First-principles data

Within r2SCAN meta-GGA, the Al_Ni substitutional defect at the (011) twin boundary of MnP-type NiSi (GB solute coverage = 1.51 atoms nm⁻²) is found to have a minimum Al-Si distance of 2.49 Å, a minimum Al-Ni distance of 2.51 Å, a Bader charge of the Al solute of 2.08 e and a grain boundary expansion relative to the clean boundary, measured along the boundary normal of 0.11 Å. Within ωB97X-D3(BJ), gaseous Al(SiH3)3⁺ (doublet, cation of: tris(silyl)aluminium) is found to have a shortest center-to-ligand Al-Si distance of 2.437 Å, a longest centre–ligand distance r_max(Al–Si) of 2.548 Å, a smallest angle between two Al–Si bonds at the same Al atom of 80 deg and a ∠(Si–Al–Si)_max of 141 deg.